DFT results

C5H9N2O8Tm (C2221); r²SCAN+rVV10; highest phonon frequency ω_max 3476 1/cm; highest LO phonon frequency at Γ 3476 1/cm; mean phonon frequency 993 1/cm; Debye temperature from the mean lattice vibrational frequency 1904 K; maximum phonon gap width Δω_max 1197 1/cm; zero-point energy 184.6 meV atom⁻¹
Sr3Ag2Fe2O5Se2 (#139); r2SCAN; rms displacement of O along c at 298 K 0.107 Å; u_rms,⊥c(O, 298 K) 0.095 Å; rms displacement of Se along c at 298 K 0.097 Å; u_rms,⊥c(Se, 298 K) 0.094 Å
Sb2Te5 (#12), holes; r²SCAN+SOC (remark: The undoped crystal's own electrons and holes change the coefficient by 10 μV/K or more up to 10¹⁹ per cm³ at 600 K and up to 10¹⁹ at 900 K, and the second set's often at heavier doping and lower temperature too. Those values, of which some even have their sign reversed, hang on the gap, and on giving electrons and holes the same relaxation time. r2SCAN usually makes a gap too narrow. HSE06 gives these bands a gap of 0.49 eV); max. power factor/τ (T = 300 K) 5.6 ×10¹⁰ W/(m K² s); max. power factor/τ (T = 600 K) 14 ×10¹⁰ W/(m K² s); max. power factor/τ (T = 900 K) 22 ×10¹⁰ W/(m K² s)
Tb6OsI10 (P-1), at 600 K; r²SCAN+rVV10; κL 0.39 W m⁻¹ K⁻¹; κL (isotopically pure) 0.39 W m⁻¹ K⁻¹; lattice thermal conductivity at a crystallite size of 100 nm 0.33 W m⁻¹ K⁻¹; lattice contribution to the thermal diffusivity 0.35 mm²/s; heat capacity at constant volume (Cv) 1.12 MJ/(m³ K); specific-heat-weighted anharmonic phonon linewidth in percent of frequency 4.9
Pb2NdAl3O8 (#224); r2SCAN; Pb phonon band center 83 1/cm; Nd phonon band center 129 1/cm; Al phonon band center 495 1/cm; O phonon band center 428 1/cm
CaGeSiO5 (C2/c), at 300 K; r2SCAN; phonon thermal conductivity along the a axis 6.6 W m⁻¹ K⁻¹; κL,b 7.1 W m⁻¹ K⁻¹; c-axis phonon thermal conductivity kph 6.5 W m⁻¹ K⁻¹
PtP2 (#58), 300 K; r2SCAN; κL 77 W m⁻¹ K⁻¹; κL (isotopically pure) 80 W m⁻¹ K⁻¹; lattice thermal conductivity at a crystallite size of 100 nm 25 W m⁻¹ K⁻¹; lattice contribution to the thermal diffusivity 36 mm²/s; heat capacity at constant volume (Cv) 2.14 MJ/(m³ K); specific-heat-weighted anharmonic phonon linewidth in percent of frequency 0.18 [experimental value: PtP2 (Pa-3): thermal conductivity 0.26 W/(cm K) (polycrystal, 300 K, hot-pressed)]
La2SiO5 (#14), holes; r²SCAN+SOC; thermoelectric power (TEP) at 900 K with doping of 1e+18 per cubic centimetre 763 uV/K; thermoelectric power (TEP) at 900 K with doping of 1e+19 per cubic centimetre 564 uV/K; thermoelectric power (TEP) at 900 K with doping of 1e+20 per cubic centimetre 367 uV/K; thermoelectric power (TEP) at 900 K with doping of 1e+21 per cubic centimetre 177 uV/K
Sr2NiIrO6 (#1); r²SCAN+U and PBEsol+U; static dielectric constant ε0 21.0
ScB2C2 (#55); r²SCAN+SOC (remark: The undoped crystal's own electrons and holes change the coefficient by 10 μV/K or more up to 10²¹ per cm³ at 300 K, up to 10²¹ at 600 K and up to 10²¹ at 900 K, and the second set's often at heavier doping and lower temperature too. Those values, of which some even have their sign reversed, hang on the overlap, and on giving electrons and holes the same relaxation time. r2SCAN can close a real gap); intrinsic carrier density at 300 K 6.5e+21 cm⁻³; intrinsic carrier density at 600 K 6.5e+21 cm⁻³; intrinsic carrier density at 900 K 6.5e+21 cm⁻³
RhSbAs (P21/c); r2SCAN; largest ωLO among the polar modes 282 1/cm
Y3BiO3 (C2/m), electrons; r²SCAN+SOC (remark: The undoped crystal's own electrons and holes change the coefficient by 10 μV/K or more up to 10¹⁹ per cm³ at 600 K and up to 10²⁰ at 900 K, and the second set's often at heavier doping and lower temperature too. Those values, of which some even have their sign reversed, hang on the gap, and on giving electrons and holes the same relaxation time. r2SCAN usually makes a gap too narrow. HSE06 gives these bands a gap of 0.70 eV); thermoelectric power (TEP) at 600 K with doping of 1e+18 per cubic centimetre 344 uV/K; thermoelectric power (TEP) at 600 K with doping of 1e+19 per cubic centimetre -90 uV/K; thermoelectric power (TEP) at 600 K with doping of 1e+20 per cubic centimetre -328 uV/K; thermoelectric power (TEP) at 600 K with doping of 1e+21 per cubic centimetre -140 uV/K
BaAgBiTe3 (P21/m); HSE06+SOC; intrinsic carrier density at 300 K 1e+15 cm⁻³; intrinsic carrier density at 600 K 4.8e+17 cm⁻³; intrinsic carrier density at 900 K 4.7e+18 cm⁻³
mozartite CaMnSiO4(OH); r²SCAN+U (remark: without LO-TO splitting); highest Γ-point phonon frequency 2547 1/cm
orthorhombic PdS2, 600 K; r²SCAN+rVV10; phonon thermal conductivity along the a axis 13 W m⁻¹ K⁻¹; κL,b 15 W m⁻¹ K⁻¹; c-axis phonon thermal conductivity kph 1.4 W m⁻¹ K⁻¹
Ba2AlMoO6 (#139); r²SCAN+U (remark: without LO-TO splitting); highest Γ-point phonon frequency 762 1/cm
LaMoO5 (P21/c), holes; r²SCAN+SOC (remark: The holes are so heavy that they may hop rather than move in bands, which the calculation assumes); thermoelectric power (TEP) at 600 K with doping of 1e+18 per cubic centimetre 782 uV/K; thermoelectric power (TEP) at 600 K with doping of 1e+19 per cubic centimetre 584 uV/K; thermoelectric power (TEP) at 600 K with doping of 1e+20 per cubic centimetre 385 uV/K; thermoelectric power (TEP) at 600 K with doping of 1e+21 per cubic centimetre 177 uV/K
ordered ZrTa0.5Nb0.5Ge (#71); r2SCAN; temperature coefficient of resistance (TCR) at 300 K 0.37 % per K; volume resistivity at 77 K 2.6 μΩ·cm; resistivity of a 8 nm nanowire along the most favorable of the three axes at 300 K 35 μΩ·cm; current-weighted MFP at 300 K 9.4 nm; Drude lifetime τD at T = 300 K 15 fs; electronic thermal conductivity from the Wiedemann–Franz law at 300 K 41 W m⁻¹ K⁻¹
CuCdAlS3 (#8); r2SCAN (remark: signs depend on the cell's orientation); piezoelectric strain coefficient d11 5.0 pC/N; piezoelectric strain coefficient d12 -1.8 pC/N; piezoelectric strain coefficient d13 -2.8 pC/N; piezoelectric strain coefficient d15 -1.3 pC/N; piezoelectric strain coefficient d24 4.0 pC/N; piezoelectric strain coefficient d26 -6.5 pC/N
YTiO3F (C2/m), at 600 K; r2SCAN; median vg of heat-carrying phonons along the κ_max direction 2.6 km s⁻¹; median phonon lifetime (heat-carrying modes, κ_max direction) 1.5 ps
LaMg3Bi3 (#148); HSE06+SOC; σaa/τ at zero doping and T = 300 K 0.00045 ×10¹⁸ per Ω m s; σaa/τ at zero doping and T = 600 K 0.12 ×10¹⁸ per Ω m s; σaa/τ at zero doping and T = 900 K 0.91 ×10¹⁸ per Ω m s; intrinsic σ/τ along c at 300 K 0.00047 ×10¹⁸ per Ω m s; intrinsic σ/τ along c at 600 K 0.11 ×10¹⁸ per Ω m s; intrinsic σ/τ along c at 900 K 0.82 ×10¹⁸ per Ω m s
Cu3VSeS3 (#160); r2SCAN; single-axis rms displacement u_rms (Cu, 0 K) 0.049 Å; single-axis rms displacement u_rms (V, 0 K) 0.039 Å; single-axis rms displacement u_rms (Se, 0 K) 0.042 Å; single-axis rms displacement u_rms (S, 0 K) 0.049 Å
GdTaO4 (P2/c); PBEsol; static dielectric constant ε0 17.1
LaCo2GeP (#107); PBEsol; ħω_p (majority spin) 2.8 eV; majority-spin DOS at EF 0.34 per eV per atom; EPC constant λ (majority spin) 0.46; electron–phonon transport coupling constant λtr for majority-spin carriers 0.45; ωp for minority-spin electrons 2.5 eV; minority-spin DOS at EF 0.24 per eV per atom